Calculated properties

Calculations on monoclinic sulfur in P21/c, no. 14 (at p = 4 GPa) with vdW-DF yield an electron effective mass of 1.14 m_e.
With SCAN+rVV10, we obtain for rhombohedral CaMnCl6 in R-3, no. 148 an electron effective mass of 2.78 m_e.
Calculations on monoclinic Ba2YInAg2S2Se4 in C2/m, no. 12 (uniaxially strained by +1.5% along [100], zero transverse strain) with r²SCAN yield an electron effective mass of 0.25 m_e.
With HSE06+D3(BJ), we obtain for triclinic C9H5N in P-1, no. 2 (at p = 2 GPa) (remark: doubtful) an electron effective mass of 2.49 m_e.
With LAK, we obtain for hexagonal RbY2TlSe4 in P-6m2, no. 187 (+1% (11-20) biaxial strain) (remark: doubtful) an electron effective mass of 0.77 m_e.
With r²SCAN+D3(BJ), we obtain for orthorhombic carbon disulfide in Cmce, no. 64 (at p = 2 GPa) (remark: doubtful) an electron effective mass of 1.10 m_e.
With TASK, we obtain for Li3ClI2 in Imm2 an electron effective mass of 0.50 m_e.
With HSE, we obtain for NaLiBeGeSe4 in I-4 an electron effective mass of 0.67 m_e.